Simulation summary

r2SCAN, with independent particles predicts that Ru2O5 (C2/c) has an Im(ñ) of the film at 248 nm of 1.32 and a film n at 248 nm of 2.05.

r2SCAN, with independent particles predicts that Hf₃AlN (Cmcm, No. 63) has an Im(ñ) of the film at 248 nm of 1.91 and a film n at 248 nm of 1.98.

r2SCAN, with independent particles predicts that NiSn (P6₃/mmc, No. 194) has an Im(ñ) of the film at 248 nm of 2.65 and a film n at 248 nm of 1.40.

r2SCAN+U with the gap of HSE06, with independent particles predicts that TiVO₃ (R3c, No. 161) has an Im(ñ) of the film at 248 nm of 0.40 and a film n at 248 nm of 2.67.

r2SCAN+rVV10, with independent particles predicts that kesterite Cu₂ZnGeTe₄ has an Im(ñ) of the film at 248 nm of 1.98 and a film n at 248 nm of 2.38.

r2SCAN+rVV10 with the gap of HSE06, with independent particles gives SnGe₃Te₄ (R3m, No. 160) an Im(ñ) of the film at 248 nm of 2.27 and a film n at 248 nm of 1.01.

r2SCAN, with independent particles predicts that Ta₃FeRu₂ (Cmmm, No. 65) has an Im(ñ) of the film at 248 nm of 2.96 and a film n at 248 nm of 2.54.

r2SCAN+rVV10, with independent particles gives Na₂Tl₃Bi (C2/m, No. 12) an Im(ñ) of the film at 248 nm of 1.94 and a film n at 248 nm of 0.94.

r2SCAN, with independent particles predicts that Sc₄Ag₃Ga (P4/mmm, No. 123) has an Im(ñ) of the film at 248 nm of 1.80 and a film n at 248 nm of 2.09.

r2SCAN with the gap of HSE06, with independent particles gives Ca2PtIrO6 (C2/m) an Im(ñ) of the film at 248 nm of 0.88 and a film n at 248 nm of 2.27.

r2SCAN+U with the gap of HSE06, with independent particles predicts that double perovskite Ba₂NiMoO₆ (Fm3̄m, No. 225) has an Im(ñ) of the film at 248 nm of 1.64 and a film n at 248 nm of 3.23.

r2SCAN, with independent particles gives layered perovskite distrontium iridium tetroxide an Im(ñ) of the film at 248 nm of 0.67 and a film n at 248 nm of 2.24.

r2SCAN with the gap of HSE06, with independent particles predicts that MgVO₃ (Cmcm, No. 63) has an Im(ñ) of the film at 248 nm of 0.19 and a film n at 248 nm of 1.78.

r2SCAN+rVV10, with independent particles predicts that LiSn₂Te₃ (Immm, No. 71) has an Im(ñ) of the film at 248 nm of 1.96 and a film n at 248 nm of 1.23.

r2SCAN with the gap of HSE06, with independent particles predicts that GdScO3 (Pnma) has an Im(ñ) of the film at 248 nm of 0.00 and a film n at 248 nm of 2.27.

r2SCAN+rVV10, with independent particles gives L12 ScIn₃ an Im(ñ) of the film at 248 nm of 3.06 and a film n at 248 nm of 1.21.

r2SCAN, with independent particles gives Sc3IrSi3 (Pnma) an Im(ñ) of the film at 248 nm of 2.18 and a film n at 248 nm of 2.37.

r2SCAN+U with the gap of HSE06, with independent particles gives Ba₃FeMoO₇ (I4mm, No. 107) an Im(ñ) of the film at 248 nm of 0.97 and a film n at 248 nm of 2.05.

r2SCAN, with independent particles predicts that Sr₄Pd₅As₃ (P6̄m2, No. 187) has an Im(ñ) of the film at 248 nm of 1.60 and a film n at 248 nm of 1.68.

r2SCAN, with independent particles predicts that Fe₈Ir (R3̄, No. 148) has an Im(ñ) of the film at 248 nm of 2.46 and a film n at 248 nm of 1.38.

r2SCAN with the gap of HSE06, with independent particles gives BaC2 (C2/c) an Im(ñ) of the film at 248 nm of 0.31 and a film n at 248 nm of 2.26.

r2SCAN, with independent particles gives MgAu₄In (Cmmm, No. 65) an Im(ñ) of the film at 248 nm of 1.83 and a film n at 248 nm of 1.19.

r2SCAN, with independent particles gives Hf2Fe3Si (P63/mmc) an Im(ñ) of the film at 248 nm of 2.01 and a film n at 248 nm of 2.00.

r2SCAN with the gap of HSE06, with independent particles predicts that Gd₂ZrO₅ (Cmcm, No. 63) has an Im(ñ) of the film at 248 nm of 0.00 and a film n at 248 nm of 2.17.